Calculated properties

crystal; space group; system; theory; remark; energy relative to the FM-initialized state [meV per Cr atom]
monoclinic Cr2F5; C2/c; ISPIN = 1; DFT (LDA); doubtful: it includes the strain energy of another functional's geometry; 1534